{"compound": "rhombohedral Pb4S2SeTe", "space_group": "R3m, No. 160", "system": "R3m configuration, 20% heteroatomic pairs", "method": "DFT-r2SCAN", "calculated band gap [eV]": 0.78}
{"compound": "orthorhombic PbPt6Ta", "space_group": "Amm2, No. 38", "method": "DFT-HSE06", "calculated band gap [eV]": 0.00}
{"compound": "triclinic C4H10Br2CuN10", "space_group": "P-1, No. 2", "system": "at a pressure of 2 GPa", "method": "HSEsol", "remark": "doubtful", "hole mass (harmonic mean over directions) [m_e]": 2.253}
{"compound": "beta-oxygen", "space_group": "R-3m, No. 166", "system": "(0001) in-plane biaxial strain of +2%, no out-of-plane cell relaxation", "method": "HSE06+D3", "electron effective mass [m_e]": 2.72}
{"compound": "NbSn", "space_group": "Pm-3m", "method": "RPA@r²SCAN", "formation energy [eV/atom]": 0.03}
{"compound": "orthorhombic Pd3Ba2O5", "space_group": "Cmmm, No. 65", "system": "at a pressure of 10 GPa", "method": "DFT-r2SCAN", "longest distance from O to its first shell of neighbours [Å]": 2.026, "change in volume [%]": -9.107}
{"compound": "hexagonal CdTi4Sb", "space_group": "P-6m2, No. 187", "method": "mBEEF", "formation energy [eV/atom]": -0.26}
{"compound": "tetragonal CuRbCs4O2Se", "space_group": "P4/mmm, No. 123", "method": "SevenNet-l3i5 (machine-learned potential)", "shear modulus (Hill average) [GPa]": 7.16, "Young's modulus (Hill average) [GPa]": 19.07, "elastic constant C11 [GPa]": 31.92, "elastic constant C12 [GPa]": 10.44, "elastic constant C13 [GPa]": 11.45, "elastic constant C33 [GPa]": 40.03}
{"compound": "tetragonal Ag2Au4Ca", "space_group": "I4/mmm, No. 139", "method": "WC", "remark": "doubtful: it includes the strain energy of another functional's geometry", "formation energy [eV/atom]": -0.34}
{"compound": "rhombohedral HfBi2SrO6", "space_group": "R3, No. 146", "method": "HSE06+BSE", "median energy of the optical transitions [eV]": 6.045}
{"compound": "trigonal GaRuCr", "space_group": "P3m1, No. 156", "method": "DFT-PBEsol", "remark": "doubtful", "bulk modulus [GPa]": 203}
{"compound": "orthorhombic AlGaNi2CoFeTi2", "space_group": "Pmm2, No. 25", "method": "DFT-PBEsol", "density of states within about 0.2 eV of the Fermi level [states/eV per atom]": 0.777, "spin polarisation near the Fermi level [%]": 11.54, "largest spin moment on one atom [μB]": 0.668}